Computed values

Formula & Symmetry & Case & Functional & Remark & Result \\
\hline
Ba4Zn4N & I4/mmm & neutral Zn interstitial, 36-atom cell, from the pure elements & r²SCAN & - & defect formation energy 0.46 eV \\
nickel arsenic sulfide & P2$_{1}$3 & S$_{Ni}^{×}$ center, vs. pure elements, 24 atoms/cell & GGA-PBEsol & - & defect formation energy 2.29 eV \\
HgZn4STe4 & R3m & (11-20) surface, 4.3 Å film & HISS+SOC & - & electron affinity 2.98 eV \\
In1 Sb1 Te2 & R3m & - & PET-OMat-S (machine-learned potential) & - & stiffness matrix element C44 13.93 GPa; Voigt-Reuss-Hill Poisson ratio ν$_{VRH}$ 0.245; longitudinal sound velocity v$_{l}$ (polycrystalline) 2.350 km s⁻¹; isotropic aggregate V$_{S}$ 1.365 km s⁻¹; θ$_{D}$ from the mean sound velocity 139.5 K \\
AgIn4 & I4/m & (110) surface, 4.9 Å film & r²SCAN & - & work function φ 4.35 eV \\
Co2 Ni3 Pt2(001) & I4/mmm & film thickness 12.2 Å & GGA-PBEsol & - & work function φ 5.71 eV \\
Pb3 S4 Sn1(010) & P2$_{1}$/m & film thickness 6.2 Å & HSEsol & doubtful: it includes the strain energy of another functional's geometry & surface energy 0.45 J m⁻² \\
C5 Hf8 N3 & R-3m & V$_{Hf}^{×}$ center (next to 4 C and 2 N), cell size N$_{atoms}$ = 32 & HSE & - & density of states within about 0.4 eV of the Fermi energy 0.105 states/eV per atom \\
Cd1 Hg1 Se2 & P3m1 & Cd$_{Hg}^{×}$ center (site 2 of 3), cell size N$_{atoms}$ = 36 & GGA-PBEsol & - & calculated electronic gap between occupied and empty levels 0.000 eV \\
CsCl-type CoSi & Pm-3m & - & r2SCAN+rVV10 & - & density of states within about 0.4 eV of the Fermi energy 0.508 states/eV per atom; spin polarization near the Fermi level -64.59 %; largest local spin magnetic moment μ$_{spin}$ 0.941 μB \\
Mo1 Nb1(100) & P4/nmm & film thickness 9.0 Å & HSEsol & - & work function φ 4.54 eV \\
Sc4Mo4B3C3 & P-1 & - & PET-OMAD-S (machine-learned potential) & - & shear modulus (VRH average) 96.92 GPa; E$_{VRH}$ 237.3 GPa; frequency of the highest optical mode at Γ in the computed cell 666.0 cm^-1; ΔH$_{mix}$ relative to Sc$_{2}$Mo$_{2}$C$_{3}$ (C2/m) and Sc$_{2}$Mo$_{2}$B$_{3}$ (C2/m) 10.13 meV/atom; Voigt-Reuss-Hill Poisson ratio ν$_{VRH}$ 0.224; longitudinal sound velocity v$_{l}$ (polycrystalline) 6.932 km s⁻¹ \\